Simulation summary

compound, space group, system, method, remark, result
amorphous indium gallium zinc oxide with an atomic ratio of In:Ga:Zn = 5:1:6, -, "Zn atom (bonded to 5 O at 2.01 to 2.38 Å), quenched, defect-free, sample ID 6", r2SCAN with semicore states, "such values missed their lab check; a learned potential made the glass; the sign means little, as η is near 1", ⁶⁷Zn NQCC (C_Q) -23.8 MHz
elemental silicon (Si), -, "complex of substitutional Al and substitutional B (Al_Si–B_Si), spin-polarized, total moment 1 μB at charge state -1 and 0 μB at charge state -2", DD-r2SCAN, the pair isn't bound at some charges; from an extrapolated curve; such values missed their lab check, "E_rel (q = -1, from the q = -2 geometry) 0.11 eV; Huang–Rhys factor S for relaxation in charge state -1 from the geometry of charge state -2 3.4"
c-boron monophosphide, -, "Mo incorporated on the B sublattice (Mo_B), charge-neutral, 1 unpaired spin", HSE06 (partly with r2SCAN force constants) + T-matrix and Boltzmann transport, "the same calculation in r2SCAN missed its lab check; leaves out scattering by the defect's spin or reorientation; rough, as its electronic state depends on the k-points; the force constants are rough", "kL (300 K, defect conc. 1e17 cm⁻³) 528 W/(m·K); phonon thermal conductivity at room temperature and a defect density of 1 × 10¹⁸ cm⁻³ 485 W/(m·K); phonon contribution to the thermal conductivity at room temperature with 1 × 10¹⁹ defects per cm³ 340 W/(m·K); κL at room temperature with 1 × 10²⁰ defects/cm³ 139 W/(m·K)"
cobalt interstitial in amorphous Hf2Si2O5N2, -, "energetically preferred site of each cell, arithmetic mean over cells", PBEsol on r2SCAN geometries, not checked against measurements; a learned potential made the glass; an electronic state is unsure, trap level Et − Ev (2+/0) 1.38 eV; trap level Et − Ev (0/−) 2.21 eV
diffusion of the pair of substitutional S and a vacancy on Al sites along the Σ3 (111)[1-10] symmetric tilt grain boundary in CsCl-type IrAl, -, -, RPBE, not checked against measurements, "migration barrier in the easiest direction minus the bulk's, plus the segregation energy -0.64 eV"
Sc2Al, P63/mmc, "random vacancies on the Al sublattice, c = 5.9/100 per lattice site, or 18% relative to Al sites only, static ions, directional average", r2SCAN + Kubo-Greenwood on PBEsol geometries, many defects may have changed form on relaxing, residual resistivity ρ0 172 μΩ·cm; ρ_res/c (c = defect concentration) 29 μΩ cm per % of sites
gaseous AuCl(CO), -, name: carbonylchlorogold, binary-encounter-Bethe (BEB) theory on G0W0 levels//ωB97X-D3(BJ), not checked against measurements, maximum of the total ionization cross section σ_ion(E) for electron collisions 12.3 Å²; electron energy at which the ionization cross section peaks 78 eV
amorphous In-Ga-Zn oxide (In:Ga:Zn = 4:2:3), -, "O atom (bonded to 4 In; 2.92 Å from the defect) at an O vacancy (charge 0; the missing O was bonded to 2 In and 1 Zn; nearest metals In at 1.8 Å, Zn at 2.0 Å, In at 2.1 Å, In at 3.5 Å and Ga at 3.5 Å)", LAK on r2SCAN geometries, such values missed their lab check; a learned potential made the glass, electric quadrupole coupling constant C_Q of the O-17 nucleus 1.82 MHz